First-principles data

Crystal & Space group & Case & Functional & Remark & Result \\
\hline
GaAl7N8 & Cm & interstitial B, an ordered alloy & DD-RSH-CAM & a lower state may be missing; this method missed its lab check on levels & emission width at 300 K (hole capture at charge +2) 0.86 eV \\
the reaction MoOI3* → MoOI2* + I* on Mo(110) precovered with 14.3 Si per nm² & - & 1.12 nm² cell & harmonic transition-state theory on optB88-vdW//rev-vdW-DF2 & the same calculation in rev-vdW-DF2 missed its lab check on clean surfaces' barriers & log10 of the forward rate constant in s⁻¹ (200 °C) 7.1; log10 of the forward rate constant in s⁻¹ (300 °C) 8.0; log10 of the forward rate constant in s⁻¹ (400 °C) 8.6 \\
Si-terminated HfSi(210) slab with CH$_{2}$NH adsorbed (bulk axes b < c < a) & - & - & r²SCAN+rVV10//rev-vdW-DF2 & the same calculation in rev-vdW-DF2 missed its lab check & adsorption energy (negative if bound) -2.02 eV; formation energy (against CH4(g), NH3(g) and H2(g)) 0.67 eV \\
orthorhombic titanium monosilicide (TiSi) & Pnma, #62 & (2 1 0) surface plane, outer planes as cut: Ti2/Si2/Si2/Ti2 at depths of 0.0/0.1/1.8/1.9 Å, axes: 6.5 × 3.6 × 5.0 Å & RPBE//rev-vdW-DF2 & not checked against measurements & surface energy 2.28 J/m2 \\
potassium ad-atom on a single freestanding sheet of 2H-phase MoTe$_{2}$ & - & - & r²SCAN+rVV10 with spin–orbit coupling & a carrier spreads over the cell; such values missed their lab check & transition level above valence band (0/-1) 1.33 eV; transition level below conduction band (0/-1) -0.29 eV; transition level relative to the vacuum level (0/-1) -3.62 eV \\
a-InGaZnO (In:Ga:Zn = 2:1:1) & - & O atom (neighbours Ga at 2.01 Å (which has 5 O), In at 2.03 Å (4 O), In at 2.27 Å (5 O), In at 2.27 Å (5 O); 2.59 Å from the defect) at an O vacancy (charge 0; the missing O was bonded to 4 In; nearest metals In at 1.7 Å, In at 1.9 Å, In at 2.4 Å, In at 2.7 Å and In at 3.6 Å) & r²SCAN ΔSCF & not checked against measurements; a learned potential made the glass & core-level O 1s binding-energy shift (relative to its element's mean in the defect-free film) 0.47 eV \\
CHCHCH* dissociation into C$_{2}$H$_{2}$* and CH* on the Al/Co-terminated CoAl(110) surface & - & - & harmonic transition-state theory on RPBE//rev-vdW-DF2 & - & log10 of the forward rate constant in s⁻¹ (200 °C) 10.3; log10 of the forward rate constant in s⁻¹ (300 °C) 10.8; log10 of the forward rate constant in s⁻¹ (400 °C) 11.2; log10 of the backward rate constant in s⁻¹ (300 °C, per site at unit coverages) 2.4 \\
tetragonal molybdenum disilicide (MoSi$_{2}$) & I4/mmm, #139 & freestanding 2.96 nm thick membrane with (101) surface orientation, made, slab of 30 atomic planes cleaved to leave Si 0.99 Å above the underlying Mo plane on each face, conduction along [010] at 300 K & r2SCAN meta-GGA & not checked against measurements & ballistic conductance per width 10.1 G₀/nm; ballistic conductance per cross-sectional area 0.263 ×10¹⁵ S/m²; ratio to the bulk's ballistic conductance per area 2.43; ratio to the bulk's conductivity (at the same constant relaxation time) 1.67 \\
copper replacing aluminum at a Σ9 (221)/[1$\bar{1}$0] symmetrical tilt grain boundary in NiAl with the CsCl structure & - & areal solute density 4.06 atoms/nm² & r2SCAN meta-GGA & a lower structure may exist & shortest Cu-Ni distance 2.43 Å; shortest Cu-Al distance 2.46 Å; Bader charge of the Cu solute -0.34 e; expansion normal to the boundary, relative to the clean one -0.13 Å \\
(111)-oriented CoSi$_{2}$ with a bare surface ending in the atomic planes Si, Co, Si & - & C atom (bonded to 2 O and C) of intact adsorbed EtCOOH, adsorbate coverage of 0.91 per nm² & PBEsol ΔSCF on r²SCAN+rVV10 geometries & its lab check passed, but had no case like this; at best metastable, as a reacted form is lower & core-level C 1s binding energy (from the Fermi level, calibrated to one measured line) 287.56 eV \\
Si–N hydrolysis (cluster: Si(NH$_{2}$)$_{3}$-N(CH$_{3}$)$_{2}$, model for: SiCN, reagent and solvent: water) & - & associative reaction in pure water with 3 more waters included explicitly & ωB97M-V/SMD//B3LYP-D4 & this method missed its lab check; ωB97M-V's Si-N barriers are far below those from measured etch rates & Gibbs energy barrier at 25 °C (largest rise from the reactants or any minimum reached first) 52.5 kJ/mol; log10 of the Eyring rate per bond in s⁻¹ (25 °C, in pure water) 3.6 \\
ZB gallium(III) arsenide & - & Cl$_\text{i}$ defect & DD-RSH-CAM & a lower state may be missing; this method missed its lab check & highest stable charge 1 e; lowest stable charge -1 e \\